Q: What does r2SCAN+U give for NiSnSbO6 (C2/c)?
A: The maximum local spin magnetic moment μ_spin within a sphere is 1.75 Bohr magnetons.

Q: What does r2SCAN+rVV10 give for K3Bi5Cu2S10 (Pnnm)?
A: The average net Bader charge per K atom is 0.82 e, the average net Bader charge per Bi atom is 1.36 e, the average net Bader charge per Cu atom is 0.46 e and the average net Bader charge per S atom is -1.02 e.

Q: What does DFT (r2SCAN) give for Y4PdSn8 (Pmm2)?
A: The V/N is 25.6 Å3/atom.

Task: estimate the r2SCAN+rVV10 result for Ca2Mg2Bi3 (C2/m).
Answer: hole effective mass along the b axis 0.14 mₑ, hole effective mass m_h* at 5° from [001] 0.75 mₑ and hole effective mass at 5° from the normal to the bc plane 2.1 mₑ

Task: estimate the r2SCAN+rVV10 shifted to the HSE06 gap result for Na2PaBr6 (P4_2/mnm).
Answer: refractive index extrapolated to infinite wavelength 1.72, high-frequency dielectric constant 2.97, index of refraction n for 589 nm light 1.75, static electronic birefringence 0.016, Δn at 589 nm 0.017 and Abbe number 38

Q: What does r2SCAN+U+rVV10 give for NaCuCl3 (P-1)?
A: The average net Bader charge per Na atom is 0.88 e, the average net Bader charge per Cu atom is 1.01 e and the average net Bader charge per Cl atom is -0.63 e.

Q: What does DFT (r2SCAN) give for Zr2TiPd4P4 (Pm)?
A: The shear modulus is 68.7 GPa, the Young's modulus E is 179 GPa, the Poisson's ratio σ is 0.30, the volumetric mass density is 7.22 g cm⁻³, the modulus of hydrostatic compression is 151 GPa and the Ranganathan–Ostoja-Starzewski anisotropy index is 0.28.

Q: What does DFT (r2SCAN) give for YPt2Ag (P4/mmm) (remark: metallic, and in good metals electrons carry most of the heat)?
A: The bulk-to-shear modulus ratio is 2.55, the longitudinal sound velocity is 4.08 km s⁻¹, the shear sound velocity is 2.07 km s⁻¹, the v_m is 2.32 km s⁻¹, the characteristic Debye temperature Θ is 264 K and the theoretical minimum κ_L is 0.67 W/m-K.